According to LDA, cubic Ti$_3$In [Pm$\bar{3}$m] has an electronic DOS in a window of about ±0.4 eV centered on the Fermi energy of 1.355 states/eV per atom.